Computed values

Formula  Case  Theory  Remark  E(+2/+1) − Ev, orthorhombic Hf0.5Zr0.5O2 [eV]  Transition level below conduction band of orthorhombic Hf0.5Zr0.5O2 (+2/+1) [eV]  Fermi level above the amorphous SiO2 VBM at which charge states +2 and +1 have equal formation energy [eV]  (+2/+1) charge transition level below the CBM of amorphous SiO2 [eV]
an O vacancy near the interface of orthorhombic Hf0.5Zr0.5O2(100) on amorphous SiO2  3.0 Å into the orthorhombic Hf0.5Zr0.5O2 from interface 1, at a site bonded to 2 Hf + 2 Zr  HSE06 hybrid DFT  one site in one model; a nearby site is lower; a lower state of another sort isn't counted; this method missed its lab check  4.06  1.51  4.67  2.81